Simulation summary

LDA gives C6F4S4 (P2_1/c) a directionally averaged hole effective mass (harmonic mean) of 2.014 m0.
PBEsol+DMFT gives chromium disulfide (C2/m) (cell parameters taken from TiS2) a largest local d moment surviving at long times in the paramagnet of 2.414 Bohr magnetons and a largest unscreened (instantaneous) d-shell local moment of 2.861 Bohr magnetons.